{"formula": "hafnium gallium carbide (Hf5Ga2C3)", "sg": "R-3m", "xc": "PBEsol", "elastic stiffness coefficient c33 [GPa]": 281.9, "elastic stiffness coefficient c44 [GPa]": 114.6, "Poisson's ratio νH in the Hill approximation": 0.200, "aggregate compressional wave velocity VP [km s⁻¹]": 5.246, "polycrystalline transverse sound velocity [km s⁻¹]": 3.211, "Debye temperature from elastic constants [K]": 426.0}